{"formula": "copper dialuminide (CuAl2)", "sg": "I4/mcm", "case": "unsupported 0.57-nm-thick nanosheet with (110) faces, made, 5 atomic layers, both faces Al-terminated and cut 1.35 Å above the next Al layer, with 4.9 N atoms/nm² adsorbed in an ordered layer on the top face, 300 K, current along [1-1-1]", "xc": "r2SCAN", "remark": "not checked against measurements", "ratio to the clean film's ballistic conductance (along the same crystal direction)": 0.824}